Calculated properties

1. Al4CO4 (Cmc21), Se substituting for C, 1 in 6: OFR2 (remark: doubtful: it includes the strain energy of another functional's geometry) substitution energy 3.7 eV
2. Cd2GeAs4 (Pnma), In substituting for Ge, 1 in 4: DFT-r2SCAN substitution energy 0.1 eV
3. AgInSbS4 (Imma), P substituting for S (next to 1 Ag, 1 In and 2 Sb), 1 in 16: DFT-r2SCAN density of states within about 0.4 eV of the Fermi level 0.267 states/eV per atom
4. Rb2LiVS4 (Fddd), (010) surface, 6.5 Å film: HISS calculated smallest direct gap 3.256 eV
5. La12In3Ga (P4/mmm), Zr substituting for La (site 3 of 5), 1 in 24: DFT-PBEsol density of states within about 0.4 eV of the Fermi level 1.171 states/eV per atom
6. 21R-silicon carbide (R3m), Mg dopant on a Si site (site 3 of 7), 3.57% Mg doping: DFT-r2SCAN lattice constant a 3.088 Å, lattice constant c 53.19 Å, mean distance from the doped site to its 4 nearest neighbours 2.101 Å, change in volume per atom 1.245 %
7. BaCaCdAsBi (Cmc21), (100) surface, 6.8 Å film: DFT-r2SCAN surface energy 0.7 J/m²
8. Mg2Ir5B2As (P4/mbm), Ga dopant on a B site, 1 of 12 replaced: DFT-r2SCAN lattice constant a 9.376 Å, lattice constant c 3.018 Å, mean distance from the doped site to its 6 nearest neighbours 2.420 Å, change in volume per atom 1.629 %
9. FeGe2 (I4/mcm), Zn substituting for Fe, 1 in 8: DFT-r2SCAN lattice constant a 5.955 Å, lattice constant c 4.949 Å, mean distance from the doped site to its 10 nearest neighbours 2.639 Å, change in volume per atom 1.895 %
10. indium(III) oxide (In2O3) (C2/m), (001) surface plane, 19.8 Å thick layer: DFT-PBEsol calculated smallest direct gap 0.792 eV [experimental value: bulk In2O3 (Ia-3): band gap 2.6 eV]
11. ZrCuSi (Pnma): DFT-r2SCAN lattice constant a 6.509 Å, lattice constant b 3.922 Å, lattice constant c 7.253 Å, density 6.560 g/cm³, mean distance to the nearest neighbour 2.499 Å, shortest distance between two atoms 2.361 Å
12. Y5TeSe5 (C2/m): OFR2 (remark: doubtful: it includes the strain energy of another functional's geometry) formation energy -1.9 eV per atom
13. Mn5NiS8 (I-4m2), Ti dopant on a Mn site (6-fold site), 1 of 10 replaced: DFT-r2SCAN density of states within about 0.4 eV of the Fermi level 0.486 states/eV per atom, spin polarisation near the Fermi level 14.45 %, net spin moment of the cell 10.74 μB, largest spin moment on one atom 3.888 μB
14. hexagonal diplatinum silicide, Al dopant on a Pt site (11-fold site), 8.33% Al doping: DFT-r2SCAN density of states within about 0.4 eV of the Fermi level 0.202 states/eV per atom
15. L12 NbIr3, Re dopant on a Nb site, 1 of 8 replaced: DFT-r2SCAN substitution energy 2.4 eV
16. Na5PuO6 (C2/m), neutral O vacancy (site 1 of 2), supercell size: 36 atoms: DD-r2SCANH (remark: doubtful) calculated widest gap near the Fermi level 3.190 eV
17. ZrPtZn (P-62m): DFT-PBEsol formation energy -0.8 eV per atom
18. EuPd3(111) slab (Pm-3m), 4.7 Å thick layer: HSEsol calculated band gap 0.0 eV
19. FrRbMnF5 (Pmmm), O dopant on a F site (5-fold site), 1 of 20 replaced: DFT-HSE06 lattice constant a 4.162 Å, lattice constant b 6.139 Å, lattice constant c 6.738 Å, mean distance from the doped site to its nearest neighbour 1.676 Å, change in volume per atom -0.074 %
20. LiCrBr4 (P2/m), 2D sheet, number of layers: 3: PBEsol+DMFT calculated band gap 1.6 eV
21. NiAs-type ScTe (P63/mmc), (11-20) surface, 10.1 Å film: DFT-PBEsol density of states within about 0.2 eV of the Fermi level 0.871 states/eV per atom
22. La2AgAu3Sn4 (P-4m2), neutral Ag antisite on the Sn site (site 2 of 3), supercell size: 30 atoms, reference: pure elements: DFT-PBEsol formation energy 0.4 eV
23. NiBiTe(11-20) slab (P3m1), 8.0 Å thick layer: DFT-r2SCAN (remark: doubtful) density of states within about 0.2 eV of the Fermi level 0.375 states/eV per atom
24. Ti2Pt2Pd (P4/mbm): HSE03 density of states within about 0.4 eV of the Fermi level 0.432 states/eV per atom
25. AgCu5(110) slab (P4/mmm), 7.5 Å thick layer: DFT-r2SCAN calculated band gap 0.0 eV
26. CaLaIrCu (Amm2): DFT-PBEsol formation energy -0.4 eV per atom
27. dibarium trisilicate (Ba2Si3O8) (P21/c), (001) surface plane, 13.9 Å thick layer: HSEsol ionization potential 4.4 eV
28. IrRhZnSi(110) slab (F-43m), 6.3 Å thick layer: BEEF-vdW work function 5.2 eV
29. SrCaN4 (C2), Eu substituting for Sr, 1 in 4: HISS net spin moment of the cell 7 μB, largest spin moment on one atom 6.789 μB
30. Pt3Al (I4/mcm), Mo dopant on an Al site, 1 of 8 replaced: DFT-PBEsol density of states within about 0.4 eV of the Fermi level 0.528 states/eV per atom
31. TaW6, (10-10) slab, roughly 10 Å in thickness, a {541} face of the cubic parent, outermost tungsten substituted with molybdenum: EV93 density of states within about 0.2 eV of the Fermi level 0.642 states/eV per atom
32. CsTl2NbTe4(001) slab (I-42m), 18.0 Å thick layer: DFT-HSE06 ionization potential 5.7 eV